DFT results

1. Rb8Na4BiAs3 (space group Imm2): HSEsol (remark: doubtful: it includes the strain energy of another functional's geometry) energy of mixing from Rb2NaBi and Rb2NaAs in the P63/mmc structure 8.640 meV/atom